Computed values

Task: estimate the r2SCAN on HSE06 geometries result for the complex formed by a Si dopant on a Hf site and the H interstitial in ordered Hf0.5Zr0.5O2 (Pc) (polar o-phase, (001) planes stacked Hf/Zr/Hf/Zr, q = 0, spin state S = 1/2, local symmetry ~C1) (remark: this charge is never the stable one).
Answer: total spin-up minus spin-down population of the H atoms 0.22 electrons, total spin-up minus spin-down population of the Hf atoms 0.01 electrons, total spin-up minus spin-down population of the O atoms 0.35 electrons, total spin-up minus spin-down population of the Si atoms 0.39 electrons and total spin-up minus spin-down population of the Zr atoms 0.03 electrons

Q: What does r2SCAN meta-GGA give for an additional Br atom in a-Ti37Al27C36 (in one cell, at the highest saddle of the easiest endless path, with nearby atoms Al 2.44, Al 2.53, Ti 2.55, Ti 2.56, Ti 2.86, Ti 3.25 Å away) (remark: a learned potential made the glass)?
A: The q_Bader(Br) is -1.11 e, the Br partial volume (approx.) is 25.3 Å^3 and the max. host atom displacement (Al moves most) is 1.55 angstrom.

Q: What does r2SCAN meta-GGA give for Al on Si's site next to a vacancy of C in 4H-SiC (P63mc) (4H polytype, charge -1, Cs symmetry, atom: the defect's Al, with 3 C as neighbours) (remark: the ground state's spin is unsure)?
A: The highest local vibrational mode (LVM) frequency with only this atom allowed to move is 444 cm⁻¹, the middle principal Einstein frequency of the atom with the rest of the lattice held fixed is 385 cm⁻¹ and the ν̃_E (softest axis, all other atoms fixed) is 264 cm⁻¹.

Task: estimate the optB88-vdW on rev-vdW-DF2 geometries result for an ordered monolayer of the carboxylic acid C5H10O2 (R-COOH → RCOO* + ½ H2, R = butyl) on clean Re(0001) (4.36 molecules/nm², 2 per cell) (remark: not checked against measurements).
Answer: reaction energy per molecule relative to the uncoated surface and gas-phase molecules (negative = favorable) -2.00 eV

Task: estimate the r2SCAN+rVV10 result for the band of the antisymmetric C-H stretch of CH3 bonded to Si (the higher in wavenumber of 2 such; 2 modes per cell) at the reacting site after the step SiMe3(NMe2) → SiMe3* + NMe2* on bare β-Si3N4(0001) (1.5 nm² cell) (remark: such values missed their lab check in r2SCAN+rVV10; the product may have lower forms).
Answer: harmonic vibrational frequency of the band's lowest mode 3183 cm⁻¹ and upper end of the band's harmonic frequency range 3197 cm⁻¹

Q: What does transition-state theory with Eckart tunneling on ωB97M-V//ωB97X-D3(BJ) (ωB97X-V for some structures) give for WF6 + GeH2 → W(GeH2F)F5 (insertion, gas phase) (remark: this method missed its lab check on rates; may be far slower at low pressure)?
A: The log10(k_∞/cm³ molecule⁻¹ s⁻¹) at 100 °C is -15.7, the log10(k_∞/cm³ molecule⁻¹ s⁻¹) at 200 °C is -15.1, the log10(k_∞/cm³ molecule⁻¹ s⁻¹) at 300 °C is -14.6 and the log10(k_∞/cm³ molecule⁻¹ s⁻¹) at 400 °C is -14.3.

Task: estimate the CCSD(T)//ωB97X-D3(BJ) result for gaseous TiF4(OH2) (name: aquatetrafluorotitanium) (remark: not checked against measurements; DFT may falsely share the charge between the ion's pieces).
Answer: adiabatic ionization energy (cation is a weakly bound complex of fragments) 11.90 eV

Q: What does harmonic transition-state theory on rev-vdW-DF2 give for the reaction Ir(cod)(Cp)* → Ir(cyclo[CCH2CH2CHCHCH2CH2CH])(Cp)* + H* on Ir(111) precovered with 1.2 (Cp) per nm² (1.61 nm² cell, cod: 1,5-cyclooctadiene) (remark: this method missed its lab check on clean surfaces' barriers; any barrier to entering the layer is left out; may be too fast, as any rise to the separated fragments isn't counted)?
A: The log₁₀ of the reaction probability per gas-surface collision at 300 °C, without blocking by the layer is -0.8.

Q: What does B3LYP-D4/C-PCM with no outer waters give for aqueous [Y(C2H5O7P2)(H2O)6] (square antiprismatic, singlet, ligand bound by 2 phosphoryl O, protonated at alcohol O and phosphoryl O; ligand, in any protonation state: 1-hydroxyethane-1,1-diphosphonate)?
A: The length of the O–H bond to the most positive H atom is 0.970 angstrom, the zero-point energy (ZPE) is 635.5 kJ mol⁻¹ and the coordination number of the Y center is 8.

Task: estimate the rev-vdW-DF2 result for the band of the C-C stretch of CH3 bonded to C (mixed with the N-C stretch of CH3 bonded to N; the higher in wavenumber of 2 such; 2 modes per cell) at the reacting site after the step N-H* + Hf(NEtMe)4 → N-Hf(NEtMe)3* + HNEtMe on α-cristobalite SiO2(101) with 4.9 NH2 per nm² (1.6 nm² cell) (remark: one of several forms of this termination; the product may have lower forms).
Answer: mean bond length ⟨r⟩ of the stretching bonds 1.527 angstrom

Task: estimate the DD-RSH-CAM result for Br on F's site in CaF2 (Fm-3m) (remark: this charge state isn't settled).
Answer: shortest Br–F separation, defect charge +4 1.84 angstrom, Br displacement from the ideal lattice site, charge state +4 0.01 angstrom, shortest Br–F separation, defect charge +2 1.89 angstrom, Br displacement from the ideal lattice site, charge state +2 0.22 angstrom, shortest Br–Ca separation, defect charge 0 2.65 angstrom and Br displacement from the ideal lattice site, charge state 0 0.01 angstrom

Q: What does r2SCAN+rVV10 give for the reaction Zr-O + CH3OH → Zr-OCH3 + H-O of one molecule with one Zr-O bond in amorphous ZrO2 (mean over 3 typical bonds) (remark: this method missed its lab check on reaction energies; a learned potential made the glass; the search is unsure in glasses with a metal; many such bonds gave no path; at some sites the attacked bond doesn't fully break)?
A: The net reaction energy E_rxn (reference: molecule in vacuum and empty glass matrix, negative values favorable) is 2.17 eV.

Q: What does rev-vdW-DF2 give for the Rh(C2H4)/RhAl(110) adsorption system (Al/Rh-terminated, 11.9 Al/nm² preadsorbed) (simulation cell of 1.01 nm² in the surface plane)?
A: The net adsorbate charge (Bader partitioning of the electron density) is -1.49 e, the work function change upon adsorption, ΔΦ is -0.49 eV and the highest harmonic wavenumber of the adsorbate is 3115 cm⁻¹.

Q: What does r2SCAN+rVV10 give for the band of the symmetric B-H stretch of BH2 bonded to Ge (one mode per cell) at the reacting site after the step BH3(g) → BH2* + H* (at neighbouring atoms of two dimers in one row (bare Si and bare Ge)) on bare Si(001)-2×1 (lateral cell size 2.4 nm²) (remark: not checked against measurements; the product may have lower forms)?
A: The IR intensity per cell with the field normal to the surface is 18 km/mol.

Q: What does HSE06-D3(BJ)//r2SCAN+rVV10 give for the etch step (*Ge)(*GeH)GeF2 → the surface without it + GeF2(g) (GeF2 leaving; once the site has reacted with 1 HF) on (110) surface of germanium with every outermost atom terminated by a single hydrogen atom (periodic slab with a lateral area of 1.36 nm²) (remark: r2SCAN+rVV10 missed its lab check on desorption)?
A: The ΔE_rxn (to separated products) is 1.36 eV and the desorption energy E_des of the volatile product is 0.51 eV.

Q: What does r2SCAN meta-GGA give for AlTi2C (P63/mmc) (Mₙ₊₁AXₙ structure, (0001) plane sheared along [2-1-10], remaining stresses relaxed to zero)?
A: The true shear stress τ at γ = 15.8% is 11.2 GPa and the true shear stress τ at γ = 17.5% is 10.5 GPa.

Task: estimate the DD-PBE0 on HSE06 geometries result for a Ru dopant on a Ti site in rutile TiO2 (P42/mnm) (charge +2, spin 1, about C2 symmetry, nucleus: O with 1 Ru at 1.80 Å and 2 Ti at 2.13 Å, 1.8 Å from the atom with the most spin).
Answer: isotropic hyperfine parameter a for ¹⁷O -2.98 MHz, anisotropic part b of the ¹⁷O hyperfine interaction (A∥ = a_iso + 2b) -10.6 MHz, nuclear quadrupole coupling constant of ¹⁷O -3.56 MHz and local spin population from Voronoi analysis 0.121 electrons

Task: estimate the r2SCAN+rVV10 result for the ligand transfer F* + In(CH3)3 → CH3* + InF(CH3)2, which hands CH3 to a top Al atom (originally bonded to 4 F and 2 O) on a-AlOF (lateral cell area of 1.39 nm²) (remark: not checked against measurements; one site of one small amorphous model; the starting site has a lower form).
Answer: adsorption energy of the unreacted molecule (negative = exothermic) -1.56 eV, reaction energy from the separated reactants to the separated products 0.97 eV, final-state energy before desorption, relative to the separated reactants -0.10 eV and ΔE_des of the gaseous product 1.07 eV

Task: estimate the ωB97M-V//ωB97X-D3(BJ) result for the homogeneous gas-phase protolytic reaction between GeH3OH and H2O producing GeH2(OH)2 and H2.
Answer: enthalpy of reaction at 298 K -34.4 kJ mol⁻¹, Gibbs free energy of reaction at 100 °C and 1 bar -22.7 kJ mol⁻¹, Gibbs free energy of reaction at 200 °C and 1 bar -20.1 kJ mol⁻¹, Gibbs free energy of reaction at 300 °C and 1 bar -17.7 kJ mol⁻¹ and Gibbs free energy of reaction at 400 °C and 1 bar -15.7 kJ mol⁻¹

Q: What does r2SCAN+rVV10 give for layered hexagonal ZnO co-doped with 16.7 cat% Li and 16.7 cat% Al, held flat (cell and ions relaxed to zero stress, single Zn32Li8Al8O48 SQS cell)?
A: The effective coordination number (ECN) of Zn is 4.4, the average bond length l_av of Zn is 2.016 angstrom, the effective coordination number (ECN) of Li is 4.3, the average bond length l_av of Li is 2.017 angstrom, the effective coordination number (ECN) of Al is 4.4 and the average bond length l_av of Al is 1.840 angstrom.

Task: estimate the TASK on r2SCAN geometries result for oxygen-doped GaAlAs2 (P-4m2) with [O_As] = 1.4×10²¹ cm⁻³ (6.25% of that sublattice) (ordered alloy, periodic array of neutral dopants, at the undoped r2SCAN lattice, site symmetry mm2, no spin-orbit coupling) (remark: not checked against measurements; another form is close in energy, and other methods may prefer it).
Answer: ΔE on doping, lowest split VBM level (majority spin) -0.175 eV, spectral weight of the lowest level of the split valence band edge (majority spin) 79 %, doping-induced shift of the second-lowest level of the split valence band edge (majority spin) 1.674 eV and majority-spin spectral weight carried by the second-lowest level arising from the splitting of the valence band maximum (VBM) 8 %

Task: estimate the HISS result for the Ga_Si defect near the interface of Si3N4 with the polar faces of Al0.25Ga0.75N (2.8 Å into the amorphous Si3N4 from interface 2, the N face, (000-1), of Al0.25Ga0.75N against Si3N4, at a site bonded to 4 N) (remark: one site in one model; not converged with the cell's size; the same calculation in HSE06 missed its lab check).
Answer: effective U for charge state -1 3.82 eV and effective U for charge state -2 -0.62 eV

Task: estimate the TASK result for C on O's site with added F near the interface of amorphous HfO2 on amorphous InGaZnO4 (3.1 Å into the amorphous InGaZnO4 from interface 1) (remark: one site in one model; shallow levels aren't counted; includes a wider rearrangement of the stack).
Answer: charge state stable throughout the band gap of amorphous InGaZnO4 5 e

Task: estimate the HSE06 on r2SCAN geometries result for an O atom (bonded to 1 Ga and 3 Zn; 3.66 Å from the defect) at interstitial H (charge +1; as a hydroxyl; nearest metals Zn at 2.3 Å, Zn at 2.4 Å, Zn at 2.4 Å, Ga at 2.6 Å and Zn at 3.1 Å) in amorphous Ga-Zn-O with Ga:Zn = 1:5 (remark: such values missed their lab check; a learned potential made the glass; includes a lasting rearrangement of the glass).
Answer: ¹⁷O C_Q 2.25 MHz

Q: What does r2SCAN meta-GGA give for a Ge dopant on a La site in A-La2O3 (total magnetic moment 0 μB for q = +1 and 1 μB for q = 0) (remark: one charge is never the lowest (negative U); the host also self-traps holes; such energies were too low in their lab check)?
A: The vertical luminescence energy for valence-band hole capture, initial defect charge 0 is 1.33 eV.

Q: What does ωB97M-V//ωB97X-D3(BJ) give for the gas-phase oxygen atom transfer reaction Mo(CH2CHCHCH2)2 + N2O → MoO(CH2CHCHCH2)2 + N2 (remark: this method missed its lab check on activation energies; a far lower saddle may exist)?
A: The enthalpy of activation at 298 K (singlet pathway, from separated reactants) is -6.8 kJ mol⁻¹.

Task: estimate the PBEsol on HSE06 geometries result for the complex formed by a Lu dopant on a Hf site and a Ta dopant on a Hf site in monoclinic HfO2 (P21/c) (charge -1, spin 1/2, about C1 symmetry, nucleus: O with 1 Hf at 2.00 Å, 1 Ta at 2.02 Å and 1 Lu at 2.25 Å, 2.02 Å from the atom with the most spin).
Answer: isotropic hyperfine parameter a for ¹⁷O 4.88 MHz, anisotropic part b of the ¹⁷O hyperfine interaction (A∥ = a_iso + 2b) -2.95 MHz, nuclear quadrupole coupling constant of ¹⁷O -1.54 MHz and local spin population from Voronoi analysis 0.038 electrons

Q: What does r2SCAN meta-GGA give for an O atom (bonded to 2 Ga and 1 Zn; 3.16 Å from the defect) at interstitial H (charge -1; as H on metal; nearest metals Zn at 1.6 Å, Ga at 1.8 Å, Zn at 2.4 Å, Ga at 3.0 Å and Zn at 3.1 Å) in amorphous Ga-Zn oxide (Ga:Zn = 1:1) (remark: such values missed their lab check; a learned potential made the glass; usually not the lowest form at this charge)?
A: The ¹⁷O C_Q is 4.93 MHz and the EFG tensor asymmetry is 0.48.

Task: estimate the r2SCAN meta-GGA result for cation-codoped polar orthorhombic HfO2 containing Mg (3.12% of cation sites) and W (3.12% of cation sites) (cell and ions relaxed to zero stress, single Hf30MgWO64 SQS cell) (remark: not checked against measurements).
Answer: Hill-averaged bulk modulus 205 GPa and arithmetic mean of the Voigt and Reuss shear moduli 112 GPa

Q: What does r2SCAN meta-GGA give for an O atom (bonded to 3 Ga at 1.90 to 1.95 Å) in amorphous Ga2O3 (defect-free, quenched sample 8) (remark: such values missed their lab check; a learned potential made the glass)?
A: The ¹⁷O C_Q is 6.13 MHz and the EFG tensor asymmetry is 0.61.

Q: What does binary-encounter-Bethe (BEB) theory on Hartree-Fock orbitals with an ωB97M-V threshold give for gaseous VEt3(OH) (name: triethyl(hydroxo)vanadium) (remark: not checked against measurements)?
A: The σ_max (total electron-impact ionization) is 22.0 Å² and the incident electron energy at maximum ionization cross section is 78 eV.

Q: What does DD-r2SCAN give for the complex formed by a C dopant on an Al site and a Ga dopant on an Al site in alpha-Al2O3 (minimum-energy configuration at every charge state) (remark: not checked against measurements)?
A: The V_rel (q = +3, E_F = VBM) is 8.5 Å^3 and the relaxation volume (charge state +3, electron reservoir at the CBM) is 32.6 Å^3.